reaction Hf(N(CH3)2)3(NH3)(Cp)* → Hf(HN(CH3)2)(N(CH3)2)2(NH2)(Cp)* on Hf/N-terminated HfN(100) | r²SCAN+rVV10//rev-vdW-DF2 (remark: the same calculation in rev-vdW-DF2 missed its lab check; a much lower path may exist) | intrinsic activation energy of the surface step, from the adsorbed reactant: 1.84 eV
Mo3 Si1 (Pm-3n), interstitial He (Heᵢ) diffusion, under 1 bar of He, as if the solution stayed dilute and no compound formed | r²SCAN + harmonic transition-state theory (remark: not checked against measurements) | common logarithm of the permeability coefficient in atoms per metre per second at 100 °C: -63.9 | common logarithm of the permeability coefficient in atoms per metre per second at 400 °C: -28.3 | common logarithm of the permeability coefficient in atoms per metre per second at 800 °C: -11.7